First-principles data

DFT (PBEsol) predicts that HT-TiPtGe has an electronic density of states near the Fermi level (within about 0.4 eV) of 0.463 states/eV per atom, a Hill shear modulus of 82.48 GPa, a polycrystalline Young's modulus (Hill) of 216.1 GPa, a Poisson's ratio νH in the Hill approximation of 0.310, a longitudinal wave velocity of the polycrystalline aggregate of 5.126 km/s and an isotropic aggregate VS of 2.689 km/s.

r2SCAN meta-GGA predicts that Ir1 Pb1 Rh1 Ti1 in No. 119 has a theoretical density of 14.05 g/cm3, a mean nearest-neighbour distance of 2.806 Å, a length of lattice vector a of 4.148 Å, a length of lattice vector c of 7.557 Å and a ⟨d⟩ from the Pb site to its 12 NNs of 2.848 Å.